A vacancy of In in bixbyite In2O3 (Ia-3) (charge +1, spin 1, on the In site with 6 O at a mean 2.19 Å, about C1 symmetry, nucleus: In with 5 O at 2.10 to 2.19 Å, 4.58 Å from the atom with the most spin, mean of 2 alike) was studied in PBEsol on HSE06 geometries (remark: a lower, rearranged state exists; the state is in doubt), where its NQCC of ¹¹⁵In equals 276 MHz and its integrated spin magnetization in the atom's Voronoi volume equals 0.000 electrons.
The Zn-Zn pair (ZnGa–ZnGa) in InGaZnO₄ (IGZO) (P2/m, #10) (Ga and Zn ordered in rows, charge -1, spin 1/2, about Cs symmetry, nucleus: In with 6 O at 2.16 to 2.21 Å, 3.28 Å from the atom with the most spin) was studied in r2SCAN on HSE06 geometries, where its NQCC of ¹¹⁵In equals 142 MHz and its integrated spin magnetization in the atom's Voronoi volume equals -0.002 electrons.